Simulation summary

interstitial O near the interface of HfO2/SiO2 on Si0.75Ge0.25(001) strained to Si, 0.9 Å into the amorphous SiO2 from interface 1, the upper (001) face of Si0.75Ge0.25 against SiO2, bonded to 2 Si at charge 0, bonded to 2 Si at charge -2; HSE06 (remark: one site in one model; one charge is only metastable; its rebonding leaves an atom further out short of a bond; the defect moves or rebonds away from this site; not converged with the cell's size; its depth differs with its charge; this method missed its lab check); energy of the -1/-2 transition level relative to the valence-band edge of Si0.75Ge0.25: -1.53 eV; thermodynamic transition level (-1/-2), energy below the conduction band edge of Si0.75Ge0.25: 2.44 eV; E(-1/-2) − E_V, with E_V of amorphous SiO2: 2.62 eV; energy from the -1/-2 transition level up to the amorphous SiO2 CBM: 4.85 eV; E(-1/-2) − E_V, with E_V of amorphous HfO2: 1.92 eV; energy from the -1/-2 transition level up to the amorphous HfO2 CBM: 3.63 eV
P-4m2 phase of GaAlAs2 in which carbon substitutes for 12.5% of the aluminum atoms (1.4×10²¹ dopants per cm³), chemically ordered alloy, periodic neutral impurities, r2SCAN lattice of the undoped host, spin-orbit coupling neglected; HSE06 on r2SCAN geometries (remark: not checked against measurements); C character of the CBM: 2.2 %; CBM spin splitting (minority − majority): 0.020 eV
Cl-substituted 2H-WSe2 (P63/mmc, 1.56% of Se replaced, N_Cl = 5.0×10²⁰ cm⁻³), bulk layered structure, periodically repeated neutral impurities, r2SCAN+rVV10 lattice of the pure host, spin-orbit coupling not included; LAK on r2SCAN+rVV10 geometries (remark: the same calculation in HSE06 missed its lab check); conductivity effective mass along c (pristine host, rigid-band model, same electron density): 0.521 m0; m_opt,⊥c (undoped host, RBA, matched electron concentration): 0.577 m0
amorphous InGaZnO_x (In/Ga/Zn molar ratio 1/1/4), O atom (bonded to 1 In, 2 Ga and 1 Zn at 1.91 to 2.28 Å), defect-free, melt-quenched sample 6; r2SCAN with semicore states (remark: such values missed their lab check; a learned potential made the glass); C_Q (e²qQ/h) of ¹⁷O: 2.50 MHz
reaction ZrCp2Cl2* + H* → ZrCpCl2* + CpH* on Si-terminated ZrSi2(021) (axes c < a < b); rev-vdW-DF2 (remark: the barrier may be far too high, as the path may not begin at the reactant's lowest pose; DFT didn't follow the whole path); length of the breaking Zr-C bond in the transition state: 2.62 Å; transition-state C–H distance for the bond being formed: 1.64 Å; abs(ν_imag) at the TS, rigid slab: 658 cm^-1; net charge on the adsorbate at the saddle point (Bader partitioning): -0.51 e; ZPE difference between transition state and initial state: -0.10 eV
adsorbate-free Ir(111), band of the rock of CH3 bonded to Si (the 3rd highest in wavenumber of 3 such; one mode per cell) at the reacting site after the step SiHMe3 → SiMe3* + H*, simulation cell of 1.0 nm²; r2SCAN+rVV10 (remark: not checked against measurements; the product may have lower forms); IR intensity per cell with the field normal to the surface: 0.0 km/mol
dissociation of adsorbed CH3N(CH3)CH2CH2N into adsorbed CH3N(CH2)CH2CH2N and H on the Co/Si-terminated CoSi2(110) surface; harmonic transition-state theory on RPBE//rev-vdW-DF2; log10 of the forward rate constant in s⁻¹ at 200 °C: 4.7; log10 of the forward rate constant in s⁻¹ at 300 °C: 6.3; log10 of the forward rate constant in s⁻¹ at 400 °C: 7.4; base-10 logarithm of the per-site reverse rate constant in s⁻¹ at 300 °C and unit coverages: 8.7
wurtzite GaN, nearest-neighbor Mn_Ga–In_Ga pair, charge +1, spin 3/2, about C1 symmetry, nucleus: Ga with 4 N at 1.92 to 1.95 Å, 3.26 Å from the atom with the most spin; DD-PBE0 on HSE06 geometries; C_Q(⁶⁹Ga): 11.2 MHz; atomic spin population (Voronoi partitioning): 0.013 electrons
am-Ga2O3, O atom (bonded to 3 Ga; 2.92 Å from the defect) at an O vacancy holding one H (charge -1; as H on metal; the missing O was bonded to 3 Ga; nearest metals Ga at 1.6 Å, Ga at 1.9 Å, Ga at 2.1 Å, Ga at 3.2 Å and Ga at 3.4 Å); LAK on r2SCAN geometries (remark: such values missed their lab check; a learned potential made the glass; metals trap two of the electrons); C_Q (e²qQ/h) of ¹⁷O: 4.76 MHz
Ge–N bond cleavage in GeF3-NH2 (a cluster model of an oxidized germanium nitride surface) by HF2⁻ in aqueous solution, 3 additional explicit H₂O, etchant at 1 mol L⁻¹, associative reaction path; r2SCAN-D4/SMD//B3LYP-D4 (remark: this method missed its lab check); ΔG_RC relative to isolated reactants (T = 25 °C): 21.4 kJ mol⁻¹; free-energy difference at 25 °C (first intermediate, an adduct, minus separated reactants): -25.5 kJ mol⁻¹; Gibbs free energy change from the isolated reactants to the second transition state (involving 2 H transfers) at 25 °C: -27.4 kJ mol⁻¹; Gibbs free energy of the second intermediate (adduct) relative to the separated reactants at 25 °C: -38.7 kJ mol⁻¹; Gibbs free energy of TS3 (3 H transfers) relative to the separated reactants at 25 °C: -40.0 kJ mol⁻¹; ΔG(INT3, adduct) vs. separated reactants at 25 °C: -59.9 kJ mol⁻¹
sinoite (Si2N2O), Cr_Si center, spin-polarized, total moment 3 μB at charge state -3 and 4 μB at charge state -4; DD-r2SCAN (remark: one charge is never the lowest (negative U); the same atoms are lower as another defect; the spin is unsure; an unsure charge correction; such values missed their lab check); spectral width of the emission at T = 0 K (h⁺ capture, initial q = -4): 0.58 eV
the gas-phase dissociative electron attachment e⁻ + La(NH2)(NEtMe)2 → La(NEtMe)2 + NH2⁻; B2GP-PLYP-D3(BJ)//ωB97X-D3(BJ) (remark: not checked against measurements); thermochemical threshold E_th(0 K): 3.36 eV
the gas-phase reaction Ru(chd)(CO)2 + HOSiH2OSiH2OH → RuH(OSiH2OSiH2OH)(chd)(CO)2, second reactant: a molecular model of a pair of neighbouring silanols; surface modeled: silica; chd: 1,3-cyclohexadiene; PBE0-D3(BJ)//ωB97X-D3(BJ) (remark: not checked against measurements; the new group bends back onto the metal, which a surface may not allow); reaction enthalpy ΔH_r (298 K): -55.5 kJ mol⁻¹
In_As near the HfO2/In-terminated InAs(001) interface, 1.1 Å into the InAs from interface 2, the lower cation-terminated (001) face of InAs against HfO2, at a site bonded to 4 In; HSE06 (remark: one site in one model); net spin magnetic moment in charge state +3: 1 Bohr magnetons; distance from the In atom to its nearest bonded neighbor, O, in the +3 charge state: 2.140 Å; atomic charge of In in the intrinsic atomic orbital basis, charge state +3: 0.67 e; largest atomic Hirshfeld spin population, on In, charge state +3: 0.37 Bohr magnetons
amorphous indium-gallium oxide (2:1 In:Ga), In atom (bonded to 6 O at 2.15 to 2.41 Å), defect-free, melt-quenched sample 8; LAK on r2SCAN geometries (remark: such values missed their lab check, which had only other elements; a learned potential made the glass); C_Q (e²qQ/h) of ¹¹⁵In: -144 MHz
Ru(CH2CHCHCH2)(CO)3 on the (0001) surface of ruthenium precovered with 7.5 CO species per nm², A = 1.59 nm²; optB88-vdW//rev-vdW-DF2 (remark: the same calculation in rev-vdW-DF2 missed its lab check on clean surfaces); adsorption energy E_ads (negative = bound): -2.84 eV
m-HfO2, nearest-neighbor V_O–S_O pair, most stable configuration of each charge state; HSE06 (remark: the supercell may bias an open shell's anisotropy; its two charges lie on unlike sites or axes; not checked against measurements); thermodynamic transition level ε(+1/0) relative to the valence band maximum at a hydrostatic volumetric strain of -1.5%: 4.448 eV; thermodynamic transition level ε(+1/0) relative to the valence band maximum at a hydrostatic volumetric strain of +1.5%: 4.466 eV; thermodynamic transition level ε(+1/0) relative to the valence band maximum under -2% biaxial strain in the (001) plane: 4.583 eV; thermodynamic transition level ε(+1/0) relative to the valence band maximum under +2% biaxial strain in the (001) plane: 4.363 eV; (+1/0) charge transition level above the VBM at -1% strain under uniaxial stress along [100]: 4.450 eV; (+1/0) charge transition level above the VBM at +1% strain under uniaxial stress along [100]: 4.450 eV
wurtzite AlN (P63mc), nearest-neighbor O_N–C_N pair, charge -1, spin 1/2, about Cs symmetry, nucleus: Al with 4 N at 1.87 to 1.90 Å, 3.13 Å from the atom with the most spin, mean of 2 alike; r2SCAN on HSE06 geometries (remark: this charge is never the stable one; the isotropic part lacks core polarization); ²⁷Al isotropic hyperfine coupling constant: 30.1 MHz; axial part b of the aluminum-27 hyperfine interaction (A∥ = A_iso + 2b): 1.25 MHz
an extra O atom in amorphous ZrB2, mean over cells, at the most stable site; r2SCAN (remark: a most stable site has a host atom moved to another place, and a lower one may have been missed; a learned potential made the glass); O–host nearest-neighbor distance: 2.11 Å; nearest-neighbour count of O: 4.3
amorphous indium-zinc oxide (1:5 In:Zn), 12 O atoms (those within 4 Å of the defect) at an O vacancy holding one H (charge +1; as H on metal; the missing O was bonded to 4 Zn; nearest metals Zn at 1.9 Å, Zn at 1.9 Å, Zn at 2.1 Å, Zn at 2.6 Å and Zn at 3.2 Å); r2SCAN (remark: not checked against measurements; a learned potential made the glass; without the cell's charged background, about 0.2 eV higher per unit of positive charge); mean initial-state O 1s core-level shift (CLS) in binding energy vs. the same atoms without the defect: 0.15 eV
GeH4 on unpassivated, bare Ti(0001), coverage 0.84 per nm², reacted: split into GeH (on Ti) and 3 × H (on Ti), 3 Ge-H bonds opened; r2SCAN+rVV10 (remark: the slab's magnetism is unchecked; the slab's magnetism is probably much exaggerated; some Bader basins are ill defined); Bader charge of the adsorbate, summed over its original atoms: -3.13 e
interstitial O in amorphous In-Ga oxide (In:Ga = 1:1), at a site where it rests at charge 0 as a peroxide ion, with O bonded to Ga at 1.90 Å, In at 2.18 Å, In at 2.53 Å, and O bonded to In at 2.13 Å, In at 2.43 Å; HSE06 (remark: a learned potential made the glass; not checked against measurements, and a related check on crystals missed; a single hole may be bound too weakly; one site in one model; a lower form of another sort isn't counted); correlation energy U including structural relaxation: -0.86 eV
cubic Ni3Si (Pm-3m), vacancy-mediated manganese diffusion, Ni sublattice, paired with V_Ni, rich limits at the elemental references or the onset of spontaneous vacancy formation, other compounds not considered; PBEsol on r2SCAN geometries (remark: the same calculation in r2SCAN missed its lab check; an upper bound; diffusion in real samples may be far faster); diffusion activation energy at the equilibrium vacancy concentration under Ni-rich conditions: 2.80 eV; diffusion activation energy at the equilibrium vacancy concentration under Si-rich conditions: 2.09 eV
HfSSe (S-Hf-Se from the bottom) on SnS2 bilayer with both layers on AbC sites, site order bottom to top, uppercase = anion, coherently strained layers; optB86b-vdW (remark: not checked against measurements); theoretical band gap: 0.48 eV